Calculated properties

| Crystal | Symmetry | System | Functional | Remark | Electron band mass [m0] | experiment |
|---|---|---|---|---|---|---|
| HfO₆Pb₂Zr | #107 | pressure: 5 GPa | DFT (r2SCAN) | - | 0.32 | - |
| CdPbSe₂ | #156 | - | rev-vdW-DF2 | doubtful | 0.36 | - |
| Br₂I₂MgZn | #25 | - | PBE+D3(BJ) | - | 0.31 | - |
| Ba₃O₉SnZr₂ | #65 | pressure: 10 GPa | MS2 | - | 0.83 | - |
| alpha-BrNZr | - | - | DFT (r2SCAN) | doubtful | 0.51 | - |
| CsKPtCl3Br3 | R3m | - | DFT (r2SCAN) | - | 0.67 | - |
| 4H-CSi | - | - | WC | - | 0.35 | electron mass 0.36 m_e (4H, conductivity) |
| O₇Sc₃Ta | #20 | - | DFT (PBE) | - | 1.48 | - |
| ordered Hf₀.₅Ti₀.₅O₂ | #119 | +2.4% (001) biaxial strain, out-of-plane dimension fixed | DFT (PBEsol) | - | 0.79 | - |
| TlI | - | sheet | DFT (PBE) | - | 0.29 | - |
| ordered Ge₀.₅Si₀.₅O₂ | #173 | pressure: 3 GPa | DFT (PBE) | - | 0.54 | - |
| ordered AlP₀.₅As₀.₅ | #156 | - | DFT (PBE) | doubtful | 0.32 | - |
| BGaNP | #187 | ε_biax = -0.5% in the (0001) plane | DFT (LDA) | - | 0.19 | - |
| ordered Sn₀.₅Si₀.₅C | #156 | ε_biax = +2.4% in the (0001) plane | DFT (r2SCAN) | - | 0.38 | - |
| SnLaSbTe4 | - | sheet | revTPSS | - | 0.29 | - |
| Mg3Zn2O5 | C2/m | -0.8% biaxial strain in the (001) plane | DFT (PBE) | - | 0.28 | - |